Computed values

ScFeCl6, sheet, +1% biaxial strain in its plane / DFT-HSE06 / ionisation energy 8.8 eV
TaVMoO8 (space group Cm), -2% uniaxial strain along [001] / DFT-PBEsol / electron effective mass m* 1.10 mₑ
calcio-olivine (C2S), (001) biaxial strain, ε = -4.5% / HSE06@PBE / calculated bandgap 6.2 eV
Hg2AsCl (space group R3m) / PW91 (remark: doubtful: it includes the strain energy of another functional's geometry) / ΔEf -0.2 eV/atom